Calculated properties

formula & symmetry & theory & atomic volume [Å³/atom] \\
\hline
Si3CN4 & Pm & HSE06 & 11 \\
Ga2Al2P3As & P3m1 & r2SCAN & 21 \\
TiTaCu & P4/nmm & r2SCAN & 15 \\
Nb4CrFeB4 & P4/m & MACE-MPA-0 (machine-learned potential) & 11 \\
Ti2Nb2CN3 & P4/mmm & MACE-MPA-0 (machine-learned potential) & 10 \\
CoRh3Cu4Al8 & Imm2 & r2SCAN & 13 \\
MoAl4 & I4/m & r2SCAN & 15 \\
LaCuNiGe2 & I-4m2 & PBEsol & 17 \\
ScRhPtZn & F-43m & r2SCAN & 15 \\
Ga3TeSeS & Cm & rVV10 & 27 \\
Ba2MnN4 & Fmmm & PBEsol & 15 \\
Ti3SnO8 & Immm & PET-MAD-S 1.6+D3(BJ) (machine-learned potential) & 11 \\
La2Ir3Hg & R-3m & PET-MAD-S 1.6 (machine-learned potential) & 20 \\
Pb2GeTeSe2 & C2/m & PET-OMAD-S (machine-learned potential) & 27 \\
Ti8CoIr7Rh8 & P2 & PBEsol & 14 \\
CuAuLi8 & I41/a & MACE-MPA-0 (machine-learned potential) & 16 \\